First-principles data

We ran DFT (PBE) on the Ti_Sn defect (next to 4 S and 2 Te) in orthorhombic Sn2S3Te in Ima2 (1 in 8) and found that its lattice constant a is 7.650 Å, its lattice constant c is 7.555 Å, its mean distance from the doped site to its 6 nearest neighbours is 2.582 Å and its change in volume per atom is -1.615 %.

When vanadium at the chromium position in orthorhombic CrMnSb2 in Pnnm (25% V) is calculated with DFT (PBEsol), the lattice constant a is 5.583 Å, the lattice constant b is 6.921 Å, the lattice constant c is 3.964 Å, the mean distance from the doped site to its 8 nearest neighbours is 2.721 Å and the change in volume per atom is 1.019 %.

When the Si_Hf defect in orthorhombic HZO (HfZrO4) in Cmmm (1 in 4) is calculated with DFT (PBE), the lattice constant a is 6.826 Å, the lattice constant b is 6.805 Å, the lattice constant c is 3.187 Å, the mean distance from the doped site to its 6 nearest neighbours is 1.879 Å and the change in volume per atom is -4.790 %.

We ran DFT (PBE) on CuAu-ordered AlGaAs2 in P-4m2 and found that its lattice constant a is 4.071 Å and its lattice constant c is 5.741 Å.

We ran DFT (PBE) on the Si_As defect (site 1 of 2) in orthorhombic Na2LiGaAs2 in Cmce (1 in 8) and found that its lattice constant a is 12.14 Å, its lattice constant b is 14.28 Å, its lattice constant c is 5.907 Å, its mean distance from the doped site to its 4 nearest neighbours is 2.616 Å and its change in volume per atom is 0.127 %.

When the Fe_Ni defect (next to 2 Ge and 1 Si) in orthorhombic Sr2Ni2SiGe in Pmm2 (12.5% Fe) is calculated with DFT (PBEsol), the lattice constant a is 4.002 Å, the lattice constant b is 4.632 Å, the lattice constant c is 6.918 Å, the mean distance from the doped site to its 3 nearest neighbours is 2.334 Å and the change in volume per atom is 0.321 %.

When the Sb_Mn defect in rhombohedral manganese sulfide (MnS) in R-3m (1 in 14) is calculated with DFT (r2SCAN), the lattice constant a is 3.709 Å, the lattice constant c is 8.892 Å, the mean distance from the doped site to its 6 nearest neighbours is 2.759 Å and the change in volume per atom is 2.552 %.

We ran DFT (PBEsol) on the In_Zn defect (site 2 of 3) in trigonal MgZn3O4 in P3m1 (8.33% In) and found that its lattice constant a is 3.278 Å, its lattice constant c is 10.46 Å, its mean distance from the doped site to its 4 nearest neighbours is 2.098 Å and its change in volume per atom is 2.592 %.

We ran DFT (PBE) on the Zr_Ta defect in trigonal Hf2TaNbN4 in P3m1 (1 in 4) and found that its lattice constant a is 3.074 Å, its lattice constant c is 11.02 Å, its mean distance from the doped site to its 6 nearest neighbours is 2.283 Å and its change in volume per atom is 0.752 %.

When the C_N defect in cubic Cs4NCl in P-43m (1 in 4) is calculated with DFT (PBEsol), the lattice constant a is 7.240 Å, the mean distance from the doped site to its 4 nearest neighbours is 3.129 Å and the change in volume per atom is 2.762 %.

When the Ag_Pt defect (6-fold site) in hexagonal BaPt5 in P6/mmm (3.33% Ag) is calculated with DFT (r2SCAN), the lattice constant a is 5.582 Å, the lattice constant c is 4.328 Å, the mean distance from the doped site to its 6 nearest neighbours is 2.742 Å and the change in volume per atom is 0.300 %.

When BeCdSSe in R3m is calculated with DFT (PBEsol), the lattice constant a is 3.858 Å, the lattice constant c is 19.25 Å, the density is 4.668 g/cm³, the mean distance to the nearest neighbour is 2.228 Å and the shortest distance between two atoms is 2.052 Å.

We ran DFT (PBE) on the O_N defect (4-fold site) in rhombohedral CdSiN2 in R3m (1 in 14) and found that its lattice constant a is 3.158 Å, its lattice constant c is 17.50 Å, its mean distance from the doped site to its nearest neighbour is 1.599 Å and its change in volume per atom is 0.418 %.

When O substituting for N (site 1 of 2) in β-Ge3N4 in P63/m (1 in 24) is calculated with DFT (PBEsol), the lattice constant a is 8.093 Å, the lattice constant c is 3.100 Å, the mean distance from the doped site to its 3 nearest neighbours is 1.922 Å and the change in volume per atom is 1.394 %.

We ran DFT (PBEsol) on trigonal CdZnS2 in P3m1 and found that its lattice constant a is 3.938 Å and its lattice constant c is 6.531 Å.

When the Mn_Mo defect in trigonal VMoO2 in P-3m1 (25% Mn) is calculated with DFT (PBE), the lattice constant a is 2.724 Å, the lattice constant c is 5.960 Å and the mean distance from the doped site to its 6 nearest neighbours is 2.264 Å.